{"compound": "N3Nb2Ta", "space_group": "R32", "system": "B atom occupying a N lattice site (B_N), -1% (0001) epitaxial strain, dopant fraction 1/12", "method": "PET-OMat-S (machine-learned potential)", "energy of substitution [eV]": 2.7}
{"compound": "AsNb3P3Ta", "space_group": "Cm", "system": "Ge atom occupying a P lattice site (Ge_P) (site 3 of 3), 1/9 substitution", "method": "DFT-LDA", "remark": "doubtful: it includes the strain energy of another functional's geometry", "energy of substitution [eV]": 1.9}
{"compound": "HfO6S2SnZr2", "space_group": "Fmm2", "system": "Cu atom occupying a Zr lattice site (Cu_Zr), 1/4 substitution", "method": "GGA-PBEsol", "energy of substitution [eV]": 8.6}
{"compound": "Al5InN6", "space_group": "P3m1", "system": "Ge atom occupying an Al lattice site (Ge_Al) (site 1 of 5), 1/20 substitution", "method": "r²SCAN", "remark": "doubtful: it includes the strain energy of another functional's geometry", "energy of substitution [eV]": 3.9}
{"compound": "B3 zinc(II) oxide", "system": "Al atom occupying a Zn lattice site (Al_Zn), 1/16 substitution", "method": "MACE-MPA-0+D3(BJ) (machine-learned potential)", "energy of substitution [eV]": -3.2}
{"compound": "ordered Sn0.5Ge0.25Si0.25", "space_group": "P3m1", "system": "Bi atom occupying a Sn lattice site (Bi_Sn) (next to 4 Ge), 1/16 substitution", "method": "PBE+D3", "remark": "doubtful: it includes the strain energy of another functional's geometry", "energy of substitution [eV]": 0.6}
{"compound": "Li6Pb2Pt", "space_group": "P-62m", "system": "Sn atom occupying a Pb lattice site (Sn_Pb), 1/6 substitution", "method": "GGA-PBEsol", "remark": "doubtful", "energy of substitution [eV]": -0.2}
{"compound": "HfN6Zr5", "space_group": "P-1", "system": "Pb atom occupying a Zr lattice site (Pb_Zr) (site 2 of 3), 1/10 substitution", "method": "GGA-PBEsol", "energy of substitution [eV]": 6.9}
{"compound": "Al6TiW", "space_group": "C2/m", "system": "Ga atom occupying an Al lattice site (Ga_Al) (next to 8 Al, 2 Ti and 2 W), 1/18 substitution", "method": "r²SCAN", "energy of substitution [eV]": 0.1}
{"compound": "potassium lutetium sulfide (KLuS2)", "space_group": "C2/m", "system": "Cl atom occupying a S lattice site (Cl_S), -1.5% (10-10) epitaxial strain, dopant fraction 1/18", "method": "SevenNet-l3i5 (machine-learned potential)", "energy of substitution [eV]": -0.3}
{"compound": "ordered Hf0.5Ti0.5Si2", "space_group": "F222", "system": "Mo atom occupying a Hf lattice site (Mo_Hf), 1/6 substitution", "method": "GGA-PBEsol", "energy of substitution [eV]": 0.0}
{"compound": "α-lead(II) fluoride", "space_group": "Pnma", "system": "Ga atom occupying a Pb lattice site (Ga_Pb), 1/8 substitution", "method": "MACE-MPA-0 (machine-learned potential)", "energy of substitution [eV]": 0.9}
{"compound": "GaAl4Sb5", "space_group": "Cm", "system": "Hg substituting for Al (site 1 of 2), 1 in 12", "method": "GGA-PBEsol", "energy of substitution [eV]": 0.8}
{"compound": "ordered In0.5Ga0.5N", "space_group": "R3m", "system": "Sn atom occupying a Ga lattice site (Sn_Ga), 1/7 substitution", "method": "MACE-MPA-0+D3(BJ) (machine-learned potential)", "energy of substitution [eV]": 1.0}
{"compound": "CdLi2Pd", "space_group": "Fm-3m", "system": "Ga atom occupying a Pd lattice site (Ga_Pd), 1/8 substitution", "method": "PET-OMat-S (machine-learned potential)", "energy of substitution [eV]": 0.5}
{"compound": "Ge2As2Te5", "space_group": "P-3m1", "system": "Bi substituting for Te (next to 6 Ge), 1 in 20", "method": "MACE-MPA-0 (machine-learned potential)", "remark": "doubtful: it includes the strain energy of another functional's geometry", "energy of substitution [eV]": 0.9}
{"compound": "Br2CdI2Mg", "space_group": "Pmm2", "system": "Te atom occupying an I lattice site (Te_I) (next to 2 Cd), 1/8 substitution", "method": "DFT-LDA", "remark": "doubtful", "energy of substitution [eV]": 2.1}
{"compound": "Co2NiSi6", "space_group": "P-3m1", "system": "Zn substituting for Si (next to 4 Co), 1 in 24", "method": "GGA-PBE", "remark": "doubtful", "energy of substitution [eV]": 1.2}
{"compound": "Rh2Si2Y", "space_group": "I4/mmm", "system": "Co atom occupying a Rh lattice site (Co_Rh), 1/10 substitution", "method": "GGA-PBEsol", "energy of substitution [eV]": 0.8}
{"compound": "manganese(II) selenide (MnSe)", "space_group": "C2/m", "system": "Sb atom occupying a Se lattice site (Sb_Se), +2% (11-20) epitaxial strain, dopant fraction 1/18", "method": "GGA-PBEsol", "energy of substitution [eV]": 1.9}
{"compound": "MoNbSe2Te2", "space_group": "P-6m2", "system": "Ta atom occupying a Mo lattice site (Ta_Mo), 1/4 substitution", "method": "GGA-PBE", "remark": "doubtful: it includes the strain energy of another functional's geometry", "energy of substitution [eV]": -0.4}
{"compound": "IrRu5", "space_group": "R32", "system": "Pt atom occupying an Ir lattice site (Pt_Ir), 1/4 substitution", "method": "GGA-PBEsol", "energy of substitution [eV]": 0.3}
{"compound": "Al2Si2Sr", "space_group": "P-3m1", "system": "Zn atom occupying an Al lattice site (Zn_Al), 1/12 substitution", "method": "r²SCAN", "energy of substitution [eV]": 0.5}
{"compound": "ordered In0.5Ga0.5S", "space_group": "R3m", "system": "Cd atom occupying a Ga lattice site (Cd_Ga), 1/7 substitution", "method": "PBE+D3(BJ)", "energy of substitution [eV]": 0.8}
{"compound": "GeMg2O6Si", "space_group": "R3", "system": "In atom occupying a Si lattice site (In_Si), 1/4 substitution", "method": "r²SCAN", "energy of substitution [eV]": 6.5}
{"compound": "2H-MoS2", "space_group": "P63/mmc", "system": "I substituting for S, under +1% of biaxial strain in the (0001) plane, 1 in 16", "method": "DFT-LDA", "remark": "doubtful: it includes the strain energy of another functional's geometry", "energy of substitution [eV]": 1.7}
{"compound": "C2SiV", "space_group": "P3m1", "system": "In atom occupying a Si lattice site (In_Si) (site 2 of 2), 1/8 substitution", "method": "PET-MAD-S 1.6 (machine-learned potential)", "energy of substitution [eV]": 3.4}
{"compound": "ordered Ge0.75Si0.25", "space_group": "R3m", "system": "Al atom occupying a Ge lattice site (Al_Ge) (next to 4 Ge), 1/48 substitution", "method": "DFT-LDA", "remark": "doubtful: it includes the strain energy of another functional's geometry", "energy of substitution [eV]": 0.2}
{"compound": "wurtzite boron phosphide", "system": "Si atom occupying a P lattice site (Si_P), 1/18 substitution", "method": "PET-OMat-S+D3(BJ) (machine-learned potential)", "energy of substitution [eV]": 1.6}
{"compound": "β-mercuric sulfide", "system": "Al atom occupying a Hg lattice site (Al_Hg), 1/16 substitution", "method": "r²SCAN", "remark": "doubtful", "energy of substitution [eV]": -2.1}
{"compound": "C3Nb2Ta", "space_group": "P2/m", "system": "Bi atom occupying a Ta lattice site (Bi_Ta), 1/4 substitution", "method": "GGA-PBEsol", "energy of substitution [eV]": 7.4}
{"compound": "ordered Rb0.5K0.5H", "space_group": "R-3m", "system": "Na atom occupying a K lattice site (Na_K), 1/7 substitution", "method": "revPBE+D3(BJ)", "remark": "doubtful: it includes the strain energy of another functional's geometry", "energy of substitution [eV]": 0.4}